First-principles data

formula	method	remark	result
Ba3MgNb2O9 (11-20) covered by Y2Ti2O7 (110)	r²SCAN+rVV10 with HSE06 band edges	-	valence band offset of Y2Ti2O7 with respect to Ba3MgNb2O9 -0.17 eV; conduction band offset of Y2Ti2O7 with respect to Ba3MgNb2O9 0.07 eV
F-43m GaSb(110) on Pnma SrGd2O4(001)	r²SCAN+rVV10 with HSE06 band edges	4f levels left out	valence band offset of GaSb with respect to SrGd2O4 2.95 eV; conduction band offset of GaSb with respect to SrGd2O4 -1.53 eV
tetragonal GeO2 (100) covered by Sr2SnS4 (100)	r²SCAN+rVV10 with HSE06 band edges	-	valence band offset of Sr2SnS4 with respect to GeO2 3.41 eV; conduction band offset of Sr2SnS4 with respect to GeO2 3.25 eV
GaSb (110) covered by BeTe (100)	r²SCAN+rVV10 with HSE06 band edges	-	valence band offset of BeTe with respect to GaSb -1.10 eV; conduction band offset of BeTe with respect to GaSb 0.67 eV
P-4m2 InGaAs2(100) [zincblende (110)] on I-42d CdSnAs2(110)	r²SCAN+rVV10	not checked against measurements	valence band offset of InGaAs2 with respect to CdSnAs2 0.05 eV; conduction band offset of InGaAs2 with respect to CdSnAs2 0.28 eV
AgInTe2 (110) covered by InSb (110)	r²SCAN+rVV10	not checked against measurements	valence band offset of InSb with respect to AgInTe2 0.30 eV; conduction band offset of InSb with respect to AgInTe2 -0.21 eV
SiO2 (101) (I-42d) covered by RuAl2 (111)	r²SCAN+rVV10 with HSE06 band edges	-	valence band offset of RuAl2 with respect to SiO2 5.96 eV; conduction band offset of RuAl2 with respect to SiO2 -1.27 eV
Ba2ZrO4 (110) covered by Ba2ZnBi2 (011)	r²SCAN+rVV10 with HSE06 band edges	-	valence band offset of Ba2ZnBi2 with respect to Ba2ZrO4 3.63 eV; conduction band offset of Ba2ZnBi2 with respect to Ba2ZrO4 -0.95 eV